First-principles data

At the PBEsol level, the (100) surface of IrPt (space group P4/nmm) (9.6 Å film) shows a work function of 5.14 eV.
At the PBEsol level, Ir₂TiScLa(100) surface (space group #119) (6.4 Å thick layer) shows a work function of 3.60 eV.
According to HSE06, an isolated sheet of CoFeTe₄ (space group #10) (number of layers: 2) has a work function of 5.03 eV.
According to HISS, the (110) surface of Ti3Cu2Al4 (space group C2/m) (11.2 Å film) has a work function of 3.99 eV.
According to r2SCAN, the (100) surface of Y3BiTe2 (space group C2/m) (12.3 Å film) has a work function of 3.20 eV.
According to rev-vdW-DF2, Hf₄C₃N(110) surface (space group #123) (9.2 Å thick layer) has a work function of 3.77 eV.
At the sX-LDA level, a (110) surface slab of AuSn (thickness t ≈ 15 Å) shows a work function of 4.42 eV.
According to rVV10, an isolated sheet of MoTaS₃Te (space group #10) (number of layers: 3) (remark: doubtful) has a work function of 5.00 eV.
At the PBEsol level, a (111) surface slab of titanium trialuminide (thickness t ≈ 11 Å) shows a work function of 4.48 eV.
According to HSE06, CuAu₄(101) surface (space group #139) (8.5 Å thick layer) (remark: doubtful) has a work function of 4.89 eV.
According to PBEsol, Co₃Fe₂Mn₂(001) surface (space group #139) (9.9 Å thick layer) has a work function of 3.84 eV.
According to PBEsol, the (110) surface of MgSc2Mn (space group P4/mmm) (8.9 Å film) has a work function of 3.54 eV.
At the PBEsol level, scheelite-type dysprosium vanadate(001) surface (8.3 Å thick layer) shows a work function of 5.77 eV.
At the r2SCAN+D3(BJ) level, Au₄HfSc(110) surface (space group #123) (5.0 Å thick layer) shows a work function of 4.40 eV.
At the HSE06 level, the (11-20) surface of HfTaCN (space group R-3m) (7.9 Å film) shows a work function of 3.43 eV.
At the PBEsol level, Ag₃Pt(010) surface (space group #12) (5.7 Å thick layer) shows a work function of 4.56 eV.
At the LDA level, an isolated sheet of Nb₃Te₂ (space group #139) (layer count 1) shows a work function of 4.06 eV.
At the r2SCAN+D3(BJ) level, an isolated sheet of HfScTe₄ (space group #10) (number of layers: 2) shows a work function of 5.63 eV.
At the HSE06 level, PdPtCo₂(110) surface (space group #123) (3.7 Å thick layer) (remark: doubtful: the cells may be in different spin or electronic states, so their differences needn't come from the stated change) shows a work function of 4.82 eV.
According to r2SCAN+SOC, In₃Rh₂Ir(010) surface (space group #65) (6.6 Å thick layer) has a work function of 4.63 eV.
At the HSE06 level, an isolated sheet of PtSnTaS₆ (remark: doubtful) shows a work function of 5.28 eV.
At the HSE06 level, AlAu₂(010) surface (space group #36) (13.3 Å thick layer) shows a work function of 4.73 eV.
At the r2SCAN level, Au₂RbCs(010) surface (space group #38) (12.3 Å thick layer) shows a work function of 2.34 eV.
At the PBEsol level, the (100) surface of Pd3Se (space group I-4) (12.6 Å film) (remark: doubtful: the cells may differ in a second way, such as a distortion that only some of them made, so their differences needn't come from the stated change) shows a work function of 5.02 eV.